DFT results

R8 Si (space group R-3, No. 148), -1% uniaxial strain along [0001]
functional: r2SCAN
lowest zone-center optical phonon frequency (negative if imaginary): 152.2 cm^-1

Sn3N4 (space group I-43d, No. 220)
functional: optB86b-vdW
remark: doubtful: the gap is so narrow that the bands may be inverted
electron effective mass m*: 0.12 m_0

MgCrO2 (space group P4/mmm)
functional: SCAN
remark: not the ground state
magnetic moment: 0.8 μB/atom

WNbP2Br2 (space group P-6m2, No. 187)
functional: rev-vdW-DF2
volumetric mass density: 7.130 g/cm3
average nearest-neighbor distance: 2.561 Å
lattice parameter a: 3.270 Å
length of lattice vector c: 12.53 Å
mean Nb-site bond distance (CN = 6): 2.660 Å

Sn3SSe5, two-dimensional structure
functional: RPBE
remark: doubtful
ionization energy: 5.9 eV

In2AlP3 (space group P3m1, No. 156), on the lattice of In2AlAs3
functional: PBEsol
Debye temperature from elastic constants: 334.9 K

Ge3SSeTe (space group P3m1)
functional: PBEsol
lowest zone-center optical phonon frequency (negative if imaginary): 53.43 cm^-1

Ag
functional: SevenNet-l3i5 (machine-learned potential)
bulk modulus B: 93 GPa
measured: bulk modulus 101 GPa (fcc, 298 K)